Computed values

aminated m-HfO₂(001) (3.8 μ-NH₂ and 3.8 μ-OH per nm²), reaction [C6H6N]* + HfCl4 → Cl* + [C6H6N]HfCl3 at a full inhibitor layer of aniline (bound by aniline + NH2* → C6H6N* + NH3; 3.8 per nm²), 1.06 nm² supercell
functional: HSE06-D3(BJ)//r2SCAN+rVV10
remark: not checked against measurements; the slab has a lower form
reaction energy (from the separated reactants to the separated products): 1.20 eV